Calculated properties

DFT-PBEsol predicts that K2Li2TiS4 (P1) (remark: doubtful) has a conduction-band effective mass of 5.44 m_0.

DFT-r2SCAN gives ScZr2Zn3 (P4/mmm) a lattice parameter a of 3.309 Å, a c lattice constant of 10.06 Å, a crystal density of 6.386 g/cm^3, a mean nearest-neighbour distance of 2.869 Å and a shortest interatomic distance of 2.857 Å.

SOGGA predicts that the InGa3PAs3 (11-20) surface (No. 160) (6.1 Å film) has an E_vac − E_CBM of 4.7 eV.

DFT-PBEsol gives the Y2PdAs2 (10-10) surface (No. 186) (3.7 Å film) a work function φ of 3.8 eV.

PET-OMat-S (machine-learned potential) predicts that Sc substituting for Lu (site 2 of 3) in Lu2Te3 (R-3) (1 in 12) has a ΔE_sub of 0.3 eV.

GW (G0W0@HSE06) gives Y4Cu4O4SeS3 (I4mm) a calculated energy gap of 2.6 eV.

DFT (LDA) predicts that the ordered PbS0.75Se0.25 (010) surface (No. 11) (6.3 Å film) has an E_vac − E_CBM of 4.2 eV.

r²SCAN+D4 predicts that Ag2BC11F10 (No. 8) (middle pair) (remark: doubtful: the reference from which the result counts may be unsound) has an E_int of the pair (< 0 for attraction) of -2.065 eV.

DFT-PBEsol predicts that the CoPd4Ni3 (11-20) surface (No. 156) (3.9 Å film) has a work function φ of 4.7 eV.

DFT-PBEsol predicts that v_Ir (q = 0) in DyIr2Si2 (No. 139) (25-atom cell, from the pure elements) has an E_f of 2.5 eV.

HLE16 gives Lu_Sr in Sr2AlNbO6 (No. 225) (1 in 8) (remark: doubtful) a total spin moment m_s of the cell of 1.004 Bohr magnetons.

DFT-PBEsol predicts that CsRbV2N4 (No. 216) (remark: doubtful) has a harmonic average of the effective mass of holes over crystal directions of 0.252 m_0.

PBEsol+DMFT predicts that CrGaSe3 (No. 36) has a largest long-lived d-shell local moment in the paramagnetic state of 3.246 Bohr magnetons and a largest instantaneous d-shell moment m_inst of 3.443 Bohr magnetons.

DFT-r2SCAN gives Sc_Ca in CaIrFeGe2 (No. 119) (1 in 5) a ΔE_sub of 0.3 eV.

DFT-r2SCAN predicts that the ordered Sc0.5Ga0.5N (10-10) surface (No. 166) (4.5 Å film) has an E_vac − E_CBM of 2.8 eV.

DFT-PBEsol gives v_Ga (q = 0) (site 2 of 8) in ordered GaP0.875As0.125 (No. 156) (48-atom cell) (remark: doubtful) a calculated largest gap near E_F of 0.592 eV.

DFT-r2SCAN gives O_N in anti-ReO3-type Na3N (1 in 8) a lattice parameter a of 4.697 Å, an average nearest-neighbor distance at the 6-coordinate dopant site of 2.343 Å and a per-atom volume change ΔV/V_0 of -0.787 %.

DD-RSH-CAM predicts that a neutral Ga-on-P antisite (site 2 of 2) in GaAl5P3Sb3 (Pmm2) (24-atom cell) (remark: doubtful: the moment doesn't fit the electron count, so bands are partly filled on this k-mesh) has a calculated largest gap near E_F of 0.293 eV, a calculated ε(lowest unoccupied) − ε(highest occupied) of 0.000 eV, a total spin moment m_s of the cell of 1 Bohr magnetons and a maximum local spin moment of 0.144 Bohr magnetons.

TM gives a neutral Zr-on-Pt antisite (next to 6 Al and 3 Zr) in ZrPtAl (P-62c) (36-atom cell, from the pure elements) (remark: doubtful: it includes the strain energy of another functional's geometry) an E_f of 3.6 eV.

DFT-PBEsol gives a slab model of the (110) surface of La3CuO6 (about 10 Å thick (on the ordered crystal's own axes)) an E_vac − E_CBM of 4.5 eV.

DFT-r2SCAN predicts that vanadium substituting for Hf (site 1 of 3) in ScHf5C6 (No. 12) (1 in 20) has a D(E) averaged from about 0.4 eV below to about 0.4 eV above E_F of 0.199 states/eV per atom.

DFT-r2SCAN predicts that Li_i (q = 0) in Y3CuSiSe7 (No. 173) (24-atom cell, from the pure elements) has an E_f of 0.7 eV.

rev-vdW-DF2 gives the WIr5Al4 (110) surface (No. 123) (6.2 Å film) a D(E) averaged from about 0.2 eV below to about 0.2 eV above E_F of 0.646 states/eV per atom.

DFT-r2SCAN gives PuPd2 (No. 227) a magnetization M of 1.8 μ_B/atom.